Computed values

Compound & Case & Functional & Substitution energy [eV] \\
\hline
2H-GaP & point defect Rh$_\text{Ga}$, 1 of 18 replaced & MACE-MPA-0 (machine-learned potential) & 0.81 \\